According to DFT (r2SCAN), Ca<sub>4</sub>SrO<sub>5</sub> (space group C2/m, No. 12) has a single-axis rms displacement u<sub>rms</sub> (Sr, 298 K) of 0.069 Å, a single-axis rms displacement u<sub>rms</sub> (Ca, 298 K) of 0.073 Å and a single-axis rms displacement u<sub>rms</sub> (O, 298 K) of 0.080 Å.

At the r2SCAN+U level, Fe<sub>2</sub>Bi<sub>5</sub>O<sub>12</sub> (space group C2/m, No. 12) shows a single-axis rms displacement u<sub>rms</sub> (Bi, 298 K) of 0.082 Å, a single-axis rms displacement u<sub>rms</sub> (Fe, 298 K) of 0.076 Å and a single-axis rms displacement u<sub>rms</sub> (O, 298 K) of 0.095 Å.

At the DFT (r2SCAN) level, Mg<sub>2</sub>GeSe<sub>4</sub> (space group Pnma, No. 62) shows a single-axis rms displacement u<sub>rms</sub> (Mg, 298 K) of 0.119 Å, a single-axis rms displacement u<sub>rms</sub> (Ge, 298 K) of 0.094 Å and a single-axis rms displacement u<sub>rms</sub> (Se, 298 K) of 0.101 Å.

According to r2SCAN+U, W<sub>2</sub>NiLi<sub>2</sub>O<sub>8</sub> (space group P-1, No. 2) has a single-axis rms displacement u<sub>rms</sub> (Li, 298 K) of 0.113 Å, a single-axis rms displacement u<sub>rms</sub> (Ni, 298 K) of 0.071 Å, a single-axis rms displacement u<sub>rms</sub> (W, 298 K) of 0.060 Å and a single-axis rms displacement u<sub>rms</sub> (O, 298 K) of 0.079 Å.

According to DFT (r2SCAN), Ir<sub>2</sub>Ba<sub>5</sub>O<sub>9</sub> (space group P321, No. 150) has a single-axis rms displacement u<sub>rms</sub> (Ba, 298 K) of 0.095 Å, a single-axis rms displacement u<sub>rms</sub> (Ir, 298 K) of 0.065 Å and a single-axis rms displacement u<sub>rms</sub> (O, 298 K) of 0.094 Å.

According to DFT (r2SCAN), B2 CoZr has a single-axis rms displacement u<sub>rms</sub> (Zr, 298 K) of 0.068 Å and a single-axis rms displacement u<sub>rms</sub> (Co, 298 K) of 0.078 Å.

According to r2SCAN+rVV10, HgTe (space group P3<sub>2</sub>21, No. 154) has a single-axis rms displacement u<sub>rms</sub> (Hg, 298 K) of 0.185 Å and a single-axis rms displacement u<sub>rms</sub> (Te, 298 K) of 0.126 Å.

According to DFT (r2SCAN), AuOCl (space group R-3) has a single-axis rms displacement u<sub>rms</sub> (Au, 298 K) of 0.090 Å, a single-axis rms displacement u<sub>rms</sub> (O, 298 K) of 0.100 Å and a single-axis rms displacement u<sub>rms</sub> (Cl, 298 K) of 0.147 Å.

According to r2SCAN+U, MoCaO<sub>3</sub> (space group Pnma, No. 62) has a single-axis rms displacement u<sub>rms</sub> (Ca, 298 K) of 0.082 Å, a single-axis rms displacement u<sub>rms</sub> (Mo, 298 K) of 0.053 Å and a single-axis rms displacement u<sub>rms</sub> (O, 298 K) of 0.080 Å.

At the DFT (r2SCAN) level, Ru<sub>2</sub>Gd<sub>2</sub>O<sub>7</sub> (space group Fd-3m, No. 227) shows a single-axis rms displacement u<sub>rms</sub> (Gd, 298 K) of 0.076 Å, a single-axis rms displacement u<sub>rms</sub> (Ru, 298 K) of 0.052 Å and a single-axis rms displacement u<sub>rms</sub> (O, 298 K) of 0.073 Å.

At the DFT (r2SCAN) level, CaCO<sub>3</sub> (space group P321, No. 150) shows a single-axis rms displacement u<sub>rms</sub> (Ca, 298 K) of 0.102 Å, a single-axis rms displacement u<sub>rms</sub> (C, 298 K) of 0.101 Å and a single-axis rms displacement u<sub>rms</sub> (O, 298 K) of 0.137 Å.

At the r2SCAN+rVV10 level, orthorhombic GeS shows a single-axis rms displacement u<sub>rms</sub> (Ge, 298 K) of 0.116 Å and a single-axis rms displacement u<sub>rms</sub> (S, 298 K) of 0.111 Å.

At the DFT (r2SCAN) level, MgCaF<sub>4</sub> (space group C2/c, No. 15) shows a single-axis rms displacement u<sub>rms</sub> (Ca, 298 K) of 0.081 Å, a single-axis rms displacement u<sub>rms</sub> (Mg, 298 K) of 0.083 Å and a single-axis rms displacement u<sub>rms</sub> (F, 298 K) of 0.099 Å.

According to DFT (r2SCAN), NdO<sub>2</sub>H<sub>2</sub>Cl (space group P2<sub>1</sub>/m, No. 11) has a single-axis rms displacement u<sub>rms</sub> (Nd, 298 K) of 0.080 Å, a single-axis rms displacement u<sub>rms</sub> (O, 298 K) of 0.093 Å, a single-axis rms displacement u<sub>rms</sub> (H, 298 K) of 0.168 Å and a single-axis rms displacement u<sub>rms</sub> (Cl, 298 K) of 0.110 Å.

At the r2SCAN+rVV10 level, CsGaS3 (space group P21/c) shows a single-axis rms displacement u<sub>rms</sub> (Cs, 298 K) of 0.185 Å, a single-axis rms displacement u<sub>rms</sub> (Ga, 298 K) of 0.134 Å and a single-axis rms displacement u<sub>rms</sub> (S, 298 K) of 0.151 Å.

At the DFT (r2SCAN) level, Y<sub>3</sub>NdS<sub>6</sub> (space group P2<sub>1</sub>/m, No. 11) shows a single-axis rms displacement u<sub>rms</sub> (Nd, 298 K) of 0.082 Å, a single-axis rms displacement u<sub>rms</sub> (Y, 298 K) of 0.086 Å and a single-axis rms displacement u<sub>rms</sub> (S, 298 K) of 0.088 Å.

According to r2SCAN+rVV10, NbF<sub>4</sub> (space group I4/mmm, No. 139) has a single-axis rms displacement u<sub>rms</sub> (Nb, 298 K) of 0.085 Å and a single-axis rms displacement u<sub>rms</sub> (F, 298 K) of 0.132 Å.

According to DFT (r2SCAN), zircon-type YAsO<sub>4</sub> (space group I4<sub>1</sub>/amd, No. 141) has a single-axis rms displacement u<sub>rms</sub> (Y, 298 K) of 0.066 Å, a single-axis rms displacement u<sub>rms</sub> (As, 298 K) of 0.063 Å and a single-axis rms displacement u<sub>rms</sub> (O, 298 K) of 0.091 Å.

At the DFT (r2SCAN) level, Y<sub>2</sub>S<sub>3</sub> (space group Pnma, No. 62) shows a single-axis rms displacement u<sub>rms</sub> (Y, 298 K) of 0.080 Å and a single-axis rms displacement u<sub>rms</sub> (S, 298 K) of 0.083 Å.

At the DFT (r2SCAN) level, Na<sub>2</sub>S<sub>2</sub>O<sub>6</sub>·2H<sub>2</sub>O (space group Pnma, No. 62) shows a single-axis rms displacement u<sub>rms</sub> (Na, 298 K) of 0.143 Å, a single-axis rms displacement u<sub>rms</sub> (H, 298 K) of 0.201 Å, a single-axis rms displacement u<sub>rms</sub> (S, 298 K) of 0.112 Å and a single-axis rms displacement u<sub>rms</sub> (O, 298 K) of 0.145 Å.

According to DFT (r2SCAN), HoSeF (space group Pnma, No. 62) has a single-axis rms displacement u<sub>rms</sub> (Ho, 298 K) of 0.094 Å, a single-axis rms displacement u<sub>rms</sub> (Se, 298 K) of 0.099 Å and a single-axis rms displacement u<sub>rms</sub> (F, 298 K) of 0.125 Å.

At the DFT (r2SCAN) level, BaAl<sub>2</sub>P<sub>4</sub>O<sub>14</sub> (space group P-1, No. 2) shows a single-axis rms displacement u<sub>rms</sub> (Ba, 298 K) of 0.109 Å, a single-axis rms displacement u<sub>rms</sub> (Al, 298 K) of 0.064 Å, a single-axis rms displacement u<sub>rms</sub> (P, 298 K) of 0.062 Å and a single-axis rms displacement u<sub>rms</sub> (O, 298 K) of 0.082 Å.

At the DFT (r2SCAN) level, LaNiIn (space group P-62m) shows a single-axis rms displacement u<sub>rms</sub> (La, 298 K) of 0.101 Å, a single-axis rms displacement u<sub>rms</sub> (Ni, 298 K) of 0.122 Å and a single-axis rms displacement u<sub>rms</sub> (In, 298 K) of 0.099 Å.

At the r2SCAN+rVV10 level, AuCdCsS<sub>2</sub> (space group Cmme, No. 67) shows a single-axis rms displacement u<sub>rms</sub> (Cs, 298 K) of 0.169 Å, a single-axis rms displacement u<sub>rms</sub> (Cd, 298 K) of 0.152 Å, a single-axis rms displacement u<sub>rms</sub> (Au, 298 K) of 0.144 Å and a single-axis rms displacement u<sub>rms</sub> (S, 298 K) of 0.143 Å.